Calculated properties

## BeZnSeTe [R3m, no. 160], substitutional antimony impurity at the selenium site, site fraction 1/7
DFT-r2SCAN results
remark: doubtful
theoretical gap between filled and empty levels: 0.000 eV

## (100) BaMg2PtAu surface [I4mm, no. 107], 8.7 Å slab
r2SCAN+D3(BJ) results
theoretical band gap: 0.00 eV

## SrRhZnIn [R3m, no. 160], neutral indium-on-zinc antisite, 32-atom simulation cell, with respect to the elemental phases
DFT-r2SCAN results
formation energy: -0.11 eV

## (100) Al6P5Sb surface [C2, no. 5], 11.8 Å slab
DFT-HSE06 results
theoretical smallest direct gap: 1.518 eV